compound, space group, case, functional, remark, result
a single C adatom on monolayer WSe2, -, -, GGA-PBEsol, "the same calculation in r2SCAN+rVV10 missed its lab check on barriers; the adatom is metastable, as it's lower once it enters or rearranges the surface; it may sink or react before it hops", lowest hopping diffusion barrier 2.541 eV
4H-SiC, -, "Al dopant on a Si site, energetically preferred configuration in each charge state", DD-r2SCAN, not checked against measurements, "relaxation volume in charge state 0 3.6 Å^3; slope of the defect formation energy versus biaxial strain in the (001) plane (tensile positive) for charge state 0 -64 meV/%; rate of change of the formation energy with uniaxial-stress tensile strain along [100], q = 0, lowest value over orientations -74 meV/%; strain sensitivity of the defect formation energy under [100] uniaxial tensile stress, signed maximum over orientations (q = 0) -1 meV/%"
gas-phase dissociative electron attachment e⁻ + Nb(NtBu)H → Nb(NtBu) + H⁻, -, -, B2GP-PLYP-D3(BJ)//ωB97X-D3(BJ), not checked against measurements, reaction threshold energy from thermochemistry at 0 K 2.30 eV
surface reaction CF₃C(O)O_ads → CF₃CO_ads + O_ads on single-crystal Rh(211), -, -, r2SCAN+rVV10//rev-vdW-DF2, the same calculation in rev-vdW-DF2 missed its lab check; the slab's lower magnetic state isn't used, activation energy (Ea) relative to the adsorbed reactant state 1.16 eV
"RuCp2 adsorbed on Ru(0001), with a full layer of H in fcc hollows", -, "non-dissociative adsorption, θ = 0.99 nm⁻²", r2SCAN+rVV10, -, shortest non-bonded adsorbate H to surface Ru distance 3.05 Å
the gas-phase silylation AlF3 + SiH4 → Al(SiH3)F2 + HF, -, -, ωB97X-D3(BJ), -, entropy change of the reaction at 298 K and 1 bar 24.7 J/(mol K); ΣZPE(products) − ΣZPE(reactants) 0.2 kJ/mol
cubic CoSi, P2₁3, "randomly distributed C interstitials, defect-to-lattice-site ratio 6.2:100", LDA on PBEsol geometries, "the interstitials may not be on their most stable site; a cell changed shape, which a film might not allow; not fully relaxed", "electronic density of states at the Fermi energy, N(EF) 0.35 states/(eV atom)"
Sc-doped wurtzite GaN with Sc on 8.33% of cation sites, -, "uniform switching path through layered-hexagonal, (0001) film, ε_biax = +2%, one quasirandom Ga₄₄Sc₄N₄₈ cell", GGA-PBEsol, the same calculation in r2SCAN+rVV10 missed its lab check; real films switch at far lower fields, "intrinsic coercive field from the maximum slope of the switching path, forward 31.5 MV/cm; ideal coercive field from the steepest point of the switching energy profile, backward 31.5 MV/cm"
"hydroxylated α-Al2O3(0001), with 15.3 bridging OH per nm²", -, "reaction O-H* + O-HfCl3* → (O)2HfCl2* + HCl (later ligand exchange; following O-H* + HfCl4 → O-HfCl3* + HCl; the grafted Hf is bonded to one O and two OH of the surface), 1.37 nm² cell", r2SCAN+rVV10, -, "ZPVE correction to the activation barrier -0.10 eV; ZPE correction to the reaction energy, with separated products as the final state -0.14 eV"
Mo(HF)(NH)F4 adsorbed on Mo/N-terminated β-Mo2N(001), -, -, RPBE//rev-vdW-DF2, "the same calculation in rev-vdW-DF2 missed its lab check; a bond is so stretched that an adsorbate may be little more than its pieces; some starts fell apart, so it may be short-lived", "formation energy referenced to solid Mo and gas-phase HF, NH₃ and H₂ -2.43 eV"
Si-I, -, "complex of a substitutional Zn dopant and a substitutional In dopant, charge 0, spin 1/2, about Cs symmetry, nucleus: Zn with 3 Si at 2.32 to 2.38 Å and 1 In at 2.89 Å, part of the defect, 2.38 Å from the atom with the most spin", HSE06 hybrid DFT, the cell is far too small for this state, ⁶⁷Zn quadrupolar coupling constant CQ 59.0 MHz; asymmetry parameter of the electric-field-gradient (EFG) tensor 0.53; spin density integrated over the atom's Voronoi cell 0.078 electrons; s-orbital spin population in the atom's PAW sphere -0.002 electrons; site-projected net spin of p character (PAW sphere) 0.044 electrons; d-orbital spin population in the atom's PAW sphere 0.005 electrons
"TaN(101̄1) surface reaction CHC* → C2* + H* (ε phase, N-terminated slab)", -, -, r2SCAN+rVV10//rev-vdW-DF2, the same calculation in rev-vdW-DF2 missed its lab check, activation energy (Ea) relative to the adsorbed reactant state 0.95 eV
WS → W + S (gas phase), -, -, ωB97M-V//ωB97X-D3(BJ), "not checked against measurements; includes a large, rough spin-orbit shift; a ground state's spin is unsure", bond dissociation energy D_0 5.10 eV
gas-phase silylation reaction SiCl₄ + Si₂H₆ → SiH₃SiCl₃ + SiH₃Cl, -, -, transition-state theory with Eckart tunneling on ωB97M-V//ωB97X-D3(BJ), not checked against measurements, log10(k∞/cm³ molecule⁻¹ s⁻¹) at 100 °C -51.1; log10(k∞/cm³ molecule⁻¹ s⁻¹) at 200 °C -43.3; log10(k∞/cm³ molecule⁻¹ s⁻¹) at 300 °C -38.1; log10(k∞/cm³ molecule⁻¹ s⁻¹) at 400 °C -34.5
C_i in an Ru(0001)/a-HfO₂/Ru(0001) stack, -, "1.0 Å from the terminating plane of the electrode at interface 1, density per area 10.5×10¹³ cm⁻²", GGA-PBEsol, one site in one model; not checked against measurements, formation energy at the electrode's Fermi level (against graphite) 0.01 eV
hexagonal AlN, P6₃mc, "Zn_Al at the (112̄0) prismatic stacking fault, fault vector 1/2[11̄01], defect charge q = -1", r2SCAN meta-GGA, -, "net atomic charge of Zn from Bader analysis, site nearest the fault plane 1.07 e; nearest-neighbour distance of Zn at the site closest to the fault plane 1.956 Å; Bader charge of Zn far from the fault 1.10 e; distance between Zn and its closest neighboring atom, far from the fault 2.016 Å"